monoclinic Sc₃In₂Se₆(001) surface [C2/m]; r2SCAN+rVV10; work function: 4.31 eV